Crystal & Symmetry & Theory & Remark & Result \\
\hline
Cu$_4$Pd$_3$Rh & #139 & DFT (PBEsol) & - & density 10.89 g/cm³; mean distance to the nearest neighbour 2.551 Å; lattice constant a 4.188 Å; lattice constant c 11.76 Å; mean distance from the Pd site to its 12 nearest neighbours 2.692 Å \\
Bi$_2$NiBa & #63 & PET-OMat-S (machine-learned potential) & - & bulk modulus 45 GPa \\
Pd$_2$NpGe$_2$ & #139 & MACE-MPA-0 (machine-learned potential) & - & volume 18.6 Å³ per atom \\
Ni5RuWNb & Pmm2 & DFT-LDA & doubtful: it includes the strain energy of another functional's geometry & formation energy -0.13 eV per atom \\